Calculated properties

| Compound | Space group | System | Theory | Remark | Result | experiment |
|---|---|---|---|---|---|---|
| monoclinic RhPd₂Pt₂ | C2/m, #12 | - | MACE-MPA-0 (machine-learned potential) | - | shear modulus (Hill average) 70.77 GPa; Young's modulus (Hill average) 190.9 GPa; Poisson's ratio (Hill average) 0.348; longitudinal speed of sound in a polycrystal 4.440 km/s; transverse speed of sound in a polycrystal 2.141 km/s; elastic Debye temperature 289.3 K | - |
| orthorhombic TiMo | Pmmn, #59 | - | PET-OMat-S (machine-learned potential) | - | shear modulus (Hill average) 55.08 GPa; Young's modulus (Hill average) 148.2 GPa; Poisson's ratio (Hill average) 0.345; longitudinal speed of sound in a polycrystal 5.631 km/s; transverse speed of sound in a polycrystal 2.736 km/s; elastic Debye temperature 361.5 K | - |
| rhombohedral Co₃Ni | R3̄m, #166 | - | MEAM (force field) | - | shear modulus (Hill average) 88.64 GPa; Young's modulus (Hill average) 232.3 GPa; elastic constant C11 335.5 GPa; elastic constant C12 145.1 GPa; elastic constant C13 135.0 GPa; elastic constant C33 338.0 GPa | - |
| hexagonal BaRh₃Pb₂ | P6/mmm, #191 | - | PET-OMAD-S (machine-learned potential) | - | shear modulus (Hill average) 50.63 GPa; Young's modulus (Hill average) 130.1 GPa; elastic constant C11 143.7 GPa; elastic constant C12 52.64 GPa; elastic constant C13 83.07 GPa; elastic constant C33 221.0 GPa | - |
| Sr4CaCu | P4/mmm | - | r²SCAN | - | shear modulus (Hill average) 7.65 GPa; Young's modulus (Hill average) 19.86 GPa; elastic constant C11 36.69 GPa; elastic constant C12 1.01 GPa; elastic constant C13 11.63 GPa; elastic constant C33 25.94 GPa | - |
| cubic Fr₂KGaCl₆ | Fm3̄m, #225 | - | GGA-PBEsol | - | shear modulus (Hill average) 9.64 GPa; Young's modulus (Hill average) 24.98 GPa; elastic constant C11 41.96 GPa; elastic constant C12 9.56 GPa; elastic constant C44 6.71 GPa | - |
| Mn4Co3Ni | P4/mmm | - | GGA-PBEsol | - | shear modulus (Hill average) 103.7 GPa; Young's modulus (Hill average) 266.3 GPa; elastic constant C11 304.3 GPa; elastic constant C12 166.4 GPa; elastic constant C13 152.2 GPa; elastic constant C33 295.1 GPa | - |
| monoclinic HfTiS₃Se | Cm, #8 | - | PET-MAD-S 1.6+D3(BJ) (machine-learned potential) | - | shear modulus (Hill average) 25.01 GPa; Young's modulus (Hill average) 61.80 GPa; Poisson's ratio (Hill average) 0.235 | - |
| trigonal Co₂NiAg₃ | P3m1, #156 | - | MACE-MPA-0 (machine-learned potential) | - | shear modulus (Hill average) 41.94 GPa; Young's modulus (Hill average) 113.0 GPa; elastic constant C11 207.3 GPa; elastic constant C12 120.4 GPa; elastic constant C13 66.95 GPa; elastic constant C33 195.5 GPa | - |
| TlUF6 | R-3 | - | r²SCAN | doubtful | shear modulus (Hill average) 9.59 GPa; Young's modulus (Hill average) 24.94 GPa; elastic constant C11 46.70 GPa; elastic constant C12 16.64 GPa; elastic constant C13 6.50 GPa; elastic constant C33 38.06 GPa | - |
| hexagonal Ni₃AuSn₂ | P6₃/mmc, #194 | - | MACE-MPA-0 (machine-learned potential) | - | shear modulus (Hill average) 48.28 GPa; Young's modulus (Hill average) 126.5 GPa; highest zone-centre vibration of the computed cell 237.3 cm⁻¹; energy relative to the P6/mmm order with 67% unlike pairs -96.70 meV/atom; Poisson's ratio (Hill average) 0.310; longitudinal speed of sound in a polycrystal 4.198 km/s | - |
| Pb2STe | P4/mmm | - | SevenNet-l3i5 (machine-learned potential) | - | shear modulus (Hill average) 19.77 GPa; Young's modulus (Hill average) 50.94 GPa; elastic constant C11 67.57 GPa; elastic constant C12 42.19 GPa; elastic constant C13 11.18 GPa; elastic constant C33 97.14 GPa | - |
| trigonal Nb₂TiSiC₄ | P3m1, #156 | - | MACE-MPA-0 (machine-learned potential) | - | shear modulus (Hill average) 45.50 GPa; Young's modulus (Hill average) 124.3 GPa; elastic constant C11 234.0 GPa; elastic constant C12 132.7 GPa; elastic constant C13 123.8 GPa; elastic constant C33 179.0 GPa | - |
| hexagonal NiWP₂ | P6₃/mmc, #194 | - | PET-OMat-S (machine-learned potential) | - | shear modulus (Hill average) 97.05 GPa; Young's modulus (Hill average) 242.8 GPa; elastic constant C11 262.9 GPa; elastic constant C12 70.49 GPa; elastic constant C13 131.2 GPa; elastic constant C33 289.1 GPa | - |
| rhombohedral FeZnZr₂O₆ | R3, #146 | - | PET-OMat-S (machine-learned potential) | - | shear modulus (Hill average) 24.21 GPa; Young's modulus (Hill average) 68.86 GPa; elastic constant C11 259.0 GPa; elastic constant C12 158.4 GPa; elastic constant C13 88.81 GPa; elastic constant C33 186.2 GPa | - |
| tetragonal Ba₃Tb₂O₅Cl₂ | I4/mmm, #139 | - | SevenNet-l3i5 (machine-learned potential) | - | shear modulus (Hill average) 29.15 GPa; Young's modulus (Hill average) 75.59 GPa; elastic constant C11 122.7 GPa; elastic constant C12 65.70 GPa; elastic constant C13 31.45 GPa; elastic constant C33 80.92 GPa | - |
| rhombohedral AuIn₂Bi | R3m, #160 | - | SevenNet-0 (machine-learned potential) | - | shear modulus (Hill average) 5.04 GPa; Young's modulus (Hill average) 14.55 GPa; elastic constant C11 52.37 GPa; elastic constant C12 41.88 GPa; elastic constant C13 38.97 GPa; elastic constant C33 42.54 GPa | - |
| AlB4As5 | Imm2 | - | MACE-MPA-0 (machine-learned potential) | - | shear modulus (Hill average) 57.77 GPa; Young's modulus (Hill average) 150.0 GPa; Poisson's ratio (Hill average) 0.298; Vickers hardness (empirical estimate) 8.723 GPa; longitudinal speed of sound in a polycrystal 6.465 km/s; transverse speed of sound in a polycrystal 3.466 km/s | - |
| triclinic PbAuF₅ | P1̄, #2 | - | GGA-PBEsol | - | shear modulus (Hill average) 7.70 GPa; Young's modulus (Hill average) 18.66 GPa; Poisson's ratio (Hill average) 0.212; longitudinal speed of sound in a polycrystal 1.912 km/s; transverse speed of sound in a polycrystal 1.157 km/s | - |
| monoclinic Pb₃O₄ | P2₁/c, #14 | - | DFT-LDA | - | shear modulus (Hill average) 22.11 GPa; Young's modulus (Hill average) 53.60 GPa; Poisson's ratio (Hill average) 0.212 | - |
| tetragonal Ti₄ZrFe₅ | P4/mmm, #123 | external pressure of 6 GPa | PET-OMat-S (machine-learned potential) | - | shear modulus (Hill average) 86.15 GPa; Young's modulus (Hill average) 226.1 GPa; elastic constant C11 355.8 GPa; elastic constant C12 103.4 GPa; elastic constant C13 137.0 GPa; elastic constant C33 341.6 GPa | - |
| tetragonal GdPt₃Ge | P4mm, #99 | fixed ScPt₃Ge cell | PET-OMat-S (machine-learned potential) | - | shear modulus (Hill average) 57.00 GPa; Young's modulus (Hill average) 139.2 GPa; elastic constant C11 146.5 GPa; elastic constant C12 74.37 GPa; elastic constant C13 44.12 GPa; elastic constant C33 134.8 GPa | - |
| cubic Pb₃SnS₄ | Pm3̄m, #221 | - | DFT-LDA | - | shear modulus (Hill average) 34.48 GPa; Young's modulus (Hill average) 88.07 GPa; elastic constant C11 167.0 GPa; elastic constant C12 15.33 GPa; elastic constant C44 19.04 GPa; Poisson's ratio (Hill average) 0.277 | - |
| tetragonal HfZrIr₂Co₂Tl₂ | P4̄m2, #115 | - | MACE-MPA-0 (machine-learned potential) | - | shear modulus (Hill average) 37.80 GPa; Young's modulus (Hill average) 105.3 GPa; elastic constant C11 254.6 GPa; elastic constant C12 79.86 GPa; elastic constant C13 160.5 GPa; elastic constant C33 176.3 GPa | - |
| tetragonal Ti₄CoNi₃Ge₄ | I4̄2m, #121 | - | PET-OMat-S (machine-learned potential) | - | shear modulus (Hill average) 69.23 GPa; Young's modulus (Hill average) 179.2 GPa; elastic constant C11 277.6 GPa; elastic constant C12 20.10 GPa; elastic constant C13 116.9 GPa; elastic constant C33 262.3 GPa | - |
| AcOH | R-3m | - | MACE-MPA-0 (machine-learned potential) | - | shear modulus (Hill average) 26.94 GPa; Young's modulus (Hill average) 70.04 GPa; elastic constant C11 113.2 GPa; elastic constant C12 57.60 GPa; elastic constant C13 33.19 GPa; elastic constant C33 73.10 GPa | - |
| GeSc2S4 | I-4m2 | - | PET-OMAD-S (machine-learned potential) | - | shear modulus (Hill average) 41.01 GPa; Young's modulus (Hill average) 103.2 GPa; elastic constant C11 169.3 GPa; elastic constant C12 37.49 GPa; elastic constant C13 17.80 GPa; elastic constant C33 158.1 GPa | - |
| orthorhombic NaAg₃HfS₄ | Ima2, #46 | - | PET-MAD-S 1.6 (machine-learned potential) | - | shear modulus (Hill average) 11.94 GPa; Young's modulus (Hill average) 30.93 GPa; highest zone-centre vibration of the computed cell 370.6 cm⁻¹; energy relative to the P-43m order 66.12 meV/atom; Poisson's ratio (Hill average) 0.295; longitudinal speed of sound in a polycrystal 2.870 km/s | - |
| monoclinic TaNbSi₂P₂ | Pm, #6 | - | r²SCAN | doubtful: the cell's symmetry or starting geometry may have kept it from a lower structure | shear modulus (Hill average) 69.41 GPa; Young's modulus (Hill average) 178.2 GPa | - |
| monoclinic ZnAl₂SnN₄ | Pm, #6 | - | PET-OMAD-S (machine-learned potential) | - | shear modulus (Hill average) 83.88 GPa; Young's modulus (Hill average) 215.6 GPa; Poisson's ratio (Hill average) 0.285; longitudinal speed of sound in a polycrystal 7.385 km/s; transverse speed of sound in a polycrystal 4.046 km/s; elastic Debye temperature 588.1 K | - |
| tetragonal FeCo₄In₅ | P4/mmm, #123 | - | SevenNet-l3i5 (machine-learned potential) | - | shear modulus (Hill average) 26.27 GPa; Young's modulus (Hill average) 74.19 GPa; elastic constant C11 156.0 GPa; elastic constant C12 138.1 GPa; elastic constant C13 133.2 GPa; elastic constant C33 148.9 GPa | - |
| cubic Ta | Fd3̄m, #227 | - | SevenNet-l3i5 (machine-learned potential) | - | shear modulus (Hill average) 57.47 GPa; Young's modulus (Hill average) 158.2 GPa; elastic constant C11 271.8 GPa; elastic constant C12 184.2 GPa; elastic constant C44 68.95 GPa; Poisson's ratio (Hill average) 0.377 | Ta (Im-3m): shear modulus 68.9 GPa; Ta (bcc, Im-3m): Young's modulus 190 GPa (293 K), Poisson's ratio 0.35 (soft annealed) |